1. a shorted capacitor of wurtzite GaN (0001) between Zr-ended ZrN(111) electrodes, 8 cation planes thick, rock-salt ZrN strained to fit the film, abrupt single-domain model, at the interface that the polarization points away from: r2SCAN+rVV10 (remark: not checked against measurements) height of the first electrode layer above the film's outermost cations 2.46 Å, buckling of the interfacial electrode plane 0.00 Å, area-normalized Bader charge of the adjacent half-electrode 7.11 e/nm², mean Bader charge on the outermost nitrogen atoms of the film -1.74 e, maximum protrusion of film nitrogen beyond the film's outermost cations 0.75 Å
2. clean (0001) facet of Ru, reaction [C4H10O3P]H* + Hf(NMe2)4 → [C4H10O3P]Hf(NMe2)3* + HNMe2 (Hf(NMe2)4 = tetrakis(dimethylamido)hafnium) at a full inhibitor layer of butylphosphonic acid (bound by BuPO3H2 → PC4H10O3* + ½ H2; 5.7 per nm²), less one molecule per cell,, lateral cell area: 1.57 nm²: r2SCAN+rVV10 (remark: not checked against measurements; a lower path may exist; an inhibitor lifts off the surface, over an unknown barrier; from a constrained structure, not a true saddle; the reference layer relaxed to a lower form) E_TS relative to the separated reactants 0.64 eV, activation barrier relative to the adsorbed state 1.28 eV
3. C_i near the SiO₂/4H-SiC interface, polar (0001) and (000-1) faces, 0.5 Å into 4H-SiC from interface 1 (Si-face (0001), SiO₂/4H-SiC), 2 C + 1 Si bonds at q = +2, 1 C + 3 Si bonds at q = -2: TASK (remark: one site in one model; one charge is only metastable; a lower state of another sort isn't counted; its depth differs with its charge; the same calculation in HSE06 missed its lab check) Fermi level above the 4H-SiC VBM at which charge states -1 and -2 have equal formation energy 2.98 eV
4. amorphous Al2O3 with 7.2 F per nm², reaction Al(CH3)2* + F* → Al vacancy + AlF(CH3)2(g) at a top Al atom (originally bonded to 2 O and 2 F), 1.11 nm² cell: RPBE//r2SCAN+rVV10 (remark: not checked against measurements; a state may be metastable; one patch of a glass that a learned potential made; the surface is metastable, as it has a lower form) energy to desorb the etch product 1.31 eV
5. GaAs(110), with one OH on each top Ga and one H on each top As, etch step *Ga + *AsH2 + HCl(g) → *Ga-Cl + AsH3(g) (HCl turning AsH2 into AsH3; once the site has reacted with 1 HCl), lateral cell area of 1.35 nm²: HSE06-D3(BJ)//r2SCAN+rVV10 (remark: not checked against measurements; a barrierless path may exist; a better way to the gas may need less; a higher saddle may lie on the way; a lower path may exist; a surface atom is also pulled from its site; other bonds change too; the saddle covers only a later part of the step; the surface is metastable, as it has a lower form) overall activation energy with desorption included, taken as the largest climb from any state to a later one 0.94 eV
6. alpha-quartz SiO₂ (P3₂21), F in an interstitial position complexed with As substituting for Si, charge +1, spin 1/2, about C1 symmetry, nucleus: Si with 4 O at 1.59 to 1.65 Å, 2.88 Å from the atom with the most spin: r2SCAN on HSE06 geometries (remark: the isotropic part lacks core polarization) Fermi-contact hyperfine coupling a for silicon-29 13.8 MHz, ²⁹Si dipolar hyperfine coupling T (A∥ = a_iso + 2T) 0.65 MHz
7. 4H-SiC (P63mc) doped with 7.6×10²⁰ cm⁻³ N (1.56% of the Si sublattice), neutral dopant in a periodic supercell, quasi-cubic site with 4 C neighbors, undoped r2SCAN lattice parameters, C_s site symmetry, without SOC: HSE06 on r2SCAN geometries (remark: not checked against measurements) calculated energy gap of the pure host crystal 3.136 eV
8. MoO₂Br_ads on molybdenum (111): RPBE//rev-vdW-DF2 (remark: the same calculation in rev-vdW-DF2 missed its lab check) E_ad (negative = bound) -5.38 eV, E_f (vs. Mo(s), HBr(g), H₂O(g), H₂(g)) -4.14 eV
9. cubic BAs (F-43m), Zr substituting for B, 1E20 defects/cm3 of charge +1, Zr relaxes away from the ideal site, phonon scattering by carriers not included: r2SCAN + T-matrix and Boltzmann transport (remark: this method missed its lab check on dopants that give free carriers) average phonon-defect scattering rate at 1.5 THz due to force-constant changes only 0.72 ns⁻¹, average phonon-defect scattering rate at 2 THz due to force-constant changes only 2.5 ns⁻¹, average phonon-defect scattering rate at 3 THz due to force-constant changes only 20 ns⁻¹, average phonon-defect scattering rate at 4 THz due to force-constant changes only 150 ns⁻¹, average phonon-defect scattering rate at 6 THz due to force-constant changes only 91 ns⁻¹, average phonon-defect scattering rate at 8 THz due to force-constant changes only 89 ns⁻¹
10. Ti(HF)NF adsorbed on N/Ti-terminated TiN(100): RPBE//rev-vdW-DF2 (remark: the same calculation in rev-vdW-DF2 missed its lab check; some starts fell apart, so it may be short-lived) E_f (vs. Ti(s), HF(g), NH₃(g), H₂(g)) -1.31 eV
11. interstitial O in a stack of monoclinic HfO2(010) between W(110) electrodes, 2.5 Å inside the electrode from interface 1, 9.4×10¹³ per cm²: HSE06 (remark: one site in one model) net atomic charge of O from Bader analysis -1.35 e
12. amorphous In-Ga-O with In:Ga = 1:1, In atom (bonded to 5 O; 3.30 Å from the defect) at interstitial H (charge -1; as H on metal; nearest metals Ga at 1.6 Å, In at 1.8 Å, Ga at 3.3 Å, In at 3.3 Å and In at 3.5 Å): r²SCAN (remark: not checked against measurements; a learned potential made the glass; usually not the lowest form at this charge; includes a lasting rearrangement of the glass; without the cell's charged background, about 0.2 eV higher per unit of positive charge; with the core hole its sign may differ) initial-state In 1s core-level binding energy shift relative to the In average in the defect-free film 0.09 eV, change in the atom's initial-state In 1s binding energy on introducing the defect 0.04 eV
13. gas-phase dissociative electron attachment e⁻ + RhCp(CO)(CNMe) → RhCp(CNMe)⁻ + CO, CNMe: methyl isocyanide: ωB97M-V//ωB97X-D3(BJ) (remark: not checked against measurements) 0 K thermochemical threshold energy 1.14 eV
14. aluminum-terminated CsCl-type NiAl(100) surface after adsorption of one fluorine atom per cell, 131 Å² surface supercell: LAK + Boltzmann transport (remark: the same calculation in r2SCAN missed its lab check on pure metals) diffusivity of surface scattering, 1 - p (0 if perfectly specular) 0.072, dρ/d(1/t) per surface in the thick-film limit 0.81 μΩ cm nm, diffuse electron scattering cross section per defect 6.7 Å², resistivity-thickness product increment from surface defects, per unit areal density (1 nm⁻²), referenced to the clean surface 0.75 μΩ cm nm
15. SiCl₃CH₃ adsorbed on the Si-terminated NbSi₂(10-12) surface: detailed balance with unit sticking on rev-vdW-DF2 (remark: this method missed its lab check on binding energies) log₁₀ of the desorption rate coefficient in s⁻¹ at 200 °C 12.1, log₁₀ of the desorption rate coefficient in s⁻¹ at 300 °C 12.7, log₁₀ of the desorption rate coefficient in s⁻¹ at 400 °C 13.1
16. surface reaction CH₃CH₂CHCH₂_ads → CH₃CHCHCH₂_ads + H_ads on single-crystal Ir(211): RPBE//rev-vdW-DF2 activation energy from the adsorbed reactant 0.14 eV, transition-state energy referenced to the vapour-phase reactant -0.88 eV